a-SiO2 (4.1 OH/nm²), reaction [C2H2N3]* + Ru(EtCp)2 → EtCp* + [C2H2N3]Ru(EtCp) (Ru(EtCp)2 = bis(ethylcyclopentadienyl)ruthenium) at a full inhibitor layer of 1,2,4-triazole (bound by triazole + OH* → C2H2N3* + H2O; 3.4 per nm²), less one molecule per cell,, lateral cell area: 1.45 nm² by rev-vdW-DF2//r²SCAN+rVV10 (remark: not checked against measurements; a higher saddle may lie on the way; from a constrained structure, not a true saddle; one patch of a glass that a learned potential made; the slab has a lower form) => energy of the transition state with respect to the separated reactants 2.69 eV, activation energy from the adsorbed state 3.54 eV
a-Al2O3 (7.2 OH/nm²), reaction O-H* + MoO2Cl2 → O-MoO2Cl* + HCl at a full inhibitor layer of 1,2,4-triazole (bound by triazole + OH* → C2H2N3* + H2O; 2.7 per nm²), less one molecule per cell,, lateral cell area: 1.11 nm² by ωB97M-V//r²SCAN+rVV10 (remark: not checked against measurements; one patch of a glass that a learned potential made; the slab has a lower form) => energy of the transition state with respect to the separated reactants -0.66 eV, activation energy from the adsorbed state 0.77 eV, reaction energy including product desorption, relative to the separated reactants -0.78 eV